Computed values

Al1 Ga1 In1 P3 (P3m1)
functional: PBEsol+D3(BJ)
remark: doubtful: it includes the strain energy of another functional's geometry
ΔHf: -0.31 eV atom⁻¹

TaTiC2 (P4/mmm), (110) surface, 4.4 Å film
functional: revPBE
WF: 3.27 eV

ordered Na0.75Li0.25Br0.5Cl0.5 (Cmm2)
functional: PET-OMat-S (machine-learned potential)
volume: 30.5 Å³ per atom

Mo3 S8 Ti1 (P-6m2), V_{Mo}⁰ defect (site 2 of 2), 36-atom host supercell
functional: DFT-LDA
N(E) within ~0.4 eV of EF: 0.382 states/eV per atom